* La2O3 [Pnma]: PBE0 calculated lowest direct bandgap 4.812 eV; vs measured: La2O3 (C-form, Ia-3): optical gap = 5.6 eV (film, onset of strong absorption, UV absorption edge)